{"formula": "Hf₂TaNb₃N₆", "sg": "P3m1", "case": "Ti on the Hf site (TiHf) (site 1 of 2), 1 of 8 replaced", "xc": "DFT-PBEsol", "average DOS within approximately ±0.4 eV of the Fermi level [states/eV per atom]": 0.280}
{"formula": "In₂GeSTe₂", "sg": "I4mm", "case": "Br on the S site (BrS), 1 of 5 replaced", "xc": "DFT-PBEsol", "average DOS within approximately ±0.4 eV of the Fermi level [states/eV per atom]": 0.398}
{"formula": "Sb4Te3", "sg": "R-3m", "case": "(11-20) surface, 6.5 Å film", "xc": "PET-OMat-S (machine-learned potential)", "specific surface energy [J m-2]": 0.31}
{"formula": "CdAl4SbAs3Se", "sg": "Pm", "xc": "DFT-HSE06", "calculated bandgap energy [eV]": 1.60}
{"formula": "Tl₄Br₃At", "sg": "Cmmm", "case": "In on the Tl site (InTl) (next to 2 At and 4 Br), 1 of 16 replaced", "xc": "r2SCAN+rVV10", "remark": "doubtful: it includes the strain energy of another functional's geometry", "energy of substitution [eV]": 0.49}
{"formula": "Tl₂SeCl₂Br₄", "sg": "I4/m", "case": "neutral Br-on-Cl antisite (BrCl), 36-atom cell, μ_i = μ_i(pure element)", "xc": "OFR2", "remark": "doubtful: it includes the strain energy of another functional's geometry", "E_f [eV]": 0.17}
{"formula": "Rh₄Zn₃Sb(100) slab", "sg": "I4/mmm", "case": "slab thickness = 6.5 Å", "xc": "DFT-HSE06", "average DOS within approximately ±0.2 eV of the Fermi level [states/eV per atom]": 0.367}
{"formula": "Al₃N₂P", "sg": "Cm", "case": "Si on the Al site (SiAl) (site 5 of 6), 1 of 36 replaced", "xc": "DFT-PBEsol", "remark": "doubtful: the cell isn't fully relaxed", "energy of substitution [eV]": 0.81}
{"formula": "In2Ga2BNP4", "sg": "Cm", "xc": "PET-MAD-S 1.6 (machine-learned potential)", "transverse acoustic velocity v_T in polycrystalline form [km/s]": 3.250, "Debye temperature (elastic) [K]": 409.2}
{"formula": "MoRu₃Al₂(110) slab", "sg": "P4/mmm", "case": "slab thickness = 6.3 Å", "xc": "DFT-PBEsol", "remark": "doubtful: this method may have relaxed the cell to another structure than the given one", "specific surface energy [J m-2]": 2.71}
{"formula": "rock-salt BaO", "sg": "Fm-3m", "case": "As substituting for O, 1 in 16", "observed": "undoped BaO (rocksalt, Fm-3m): band gap 4.0 eV", "xc": "DFT-r2SCAN", "calculated maximum gap around the Fermi energy [eV]": 1.478, "calculated HOMO-LUMO gap [eV]": 0.000}
{"formula": "TaTi₃V₄Si₄", "sg": "I4mm", "xc": "DFT-r2SCAN", "remark": "doubtful", "TaVSi–TiVSi mixing energy (P4/nmm endmembers as reference) [meV atom⁻¹]": -16.79}
{"formula": "Hf₃TiS₄Se₄", "sg": "Pm", "case": "isolated sheet, layer count 1", "xc": "rVV10", "remark": "doubtful", "conduction-band effective mass [m₀]": 0.50}
{"formula": "Mg₃Cd₂Zn₃O₈", "sg": "Pm", "case": "neutral vacancy on the Cd sublattice (VCd) (site 2 of 2), cell size N_atoms = 32", "xc": "DFT-r2SCAN", "net spin magnetic moment per cell [μB]": 2, "largest atomic spin magnetic moment [μB]": 0.672}
{"formula": "Al₂C", "sg": "P-3m1", "case": "Cd on the Al site (CdAl), 1 of 18 replaced", "xc": "DFT-PBEsol", "average DOS within approximately ±0.4 eV of the Fermi level [states/eV per atom]": 0.188}
{"formula": "Sc₂ZrCoCu₂Al₃(010) slab", "sg": "Amm2", "case": "slab thickness = 5.7 Å", "xc": "DFT-r2SCAN", "average nearest-neighbor distance [Å]": 2.476, "vertical distance between the film's topmost and bottommost nuclei [Å]": 4.270, "shortest interatomic contact [Å]": 2.418}
{"formula": "ScAuCuGa(110) slab", "sg": "F-43m", "case": "slab thickness = 11.2 Å", "xc": "r2SCAN+SOC", "average DOS within approximately ±0.2 eV of the Fermi level [states/eV per atom]": 0.432}
{"formula": "CsRbInBiI₆", "sg": "F-43m", "xc": "B3PW91", "calculated bandgap energy [eV]": 1.28}
{"formula": "Sc₂CrH₆(111) slab", "sg": "Fm-3m", "case": "slab thickness = 3.7 Å", "xc": "DFT (LDA)", "CBM depth below vacuum [eV]": 2.71}
{"formula": "CdAlAsS", "sg": "R3m", "xc": "DFT-PBEsol", "calculated bandgap energy [eV]": 1.19}
{"formula": "Cu₄ZnHgSn₂Se₄Te₄", "sg": "Amm2", "xc": "TM", "calculated bandgap energy [eV]": 0.00}
{"formula": "HfZr₂Ti₅N₈", "sg": "R3m", "case": "O on the N site (ON) (site 6 of 8), 4.17% O substitution", "xc": "DFT-r2SCAN", "cell length a [Å]": 3.092, "lattice constant c [Å]": 60.47, "average bond length at the dopant site (6 nearest neighbors) [Å]": 2.299, "per-atom volume change ΔV/V_0 [%]": 0.165}
{"formula": "In₅Bi", "sg": "R32", "case": "neutral O at an interstitial site (Oᵢ), supercell of 24 atoms, under indium-rich conditions", "xc": "mBEEF", "remark": "doubtful: it includes the strain energy of another functional's geometry", "E_f [eV]": -2.00}
{"formula": "Ba₂HgAsSb", "sg": "P2₁/m", "xc": "DFT-PBEsol", "remark": "doubtful: the gap is so narrow that the bands may be crossed or inverted", "calculated bandgap energy [eV]": 0.13}